low-density amorphous structure of InGaZnO4 at 4.75 grams per cubic centimetre, O atom (of those within 4 Å) whose 1s level changes most at an O vacancy (charge +2) | r2SCAN with half a core hole (remark: such values missed their lab check; a learned potential made the glass; some sites aren't minima in HSE06; some sites include a lasting rearrangement of the glass) | 1σ scatter in the centre of gravity of the oxygen K-edge absorption among 36 sites 0.33 eV | mean O K-edge absorption centroid energy of the 3 O atoms bonded to 2 Ga and 1 Zn (window 528–548 eV, broadening 1 eV, energy scale calibrated to the measured peak of ZnO) 538.89 eV | mean O K-edge absorption centroid energy of the 5 O atoms bonded to 2 In and 1 Ga (window 528–548 eV, broadening 1 eV, energy scale calibrated to the measured peak of ZnO) 538.60 eV | mean O K-edge absorption centroid energy of the 3 O atoms bonded to 3 In and 1 Zn (window 528–548 eV, broadening 1 eV, energy scale calibrated to the measured peak of ZnO) 538.20 eV | mean O K-edge absorption centroid energy of the 6 O atoms bonded to 1 In and 2 Ga (window 528–548 eV, broadening 1 eV, energy scale calibrated to the measured peak of ZnO) 538.88 eV | E_centroid (O K-edge XAS, 528–548 eV, 1 eV broadening, calibrated to expt. ZnO peak, avg. of the 5 sites bonded to 1 In + 1 Ga + 1 Zn) 538.86 eV